atomic O on O-precovered Rh(211) (7.5 O/nm²) (surface cell area 1.07 nm²) was studied in rev-vdW-DF2, where its nearest surface Rh distance from adsorbate O equals 1.97 Å.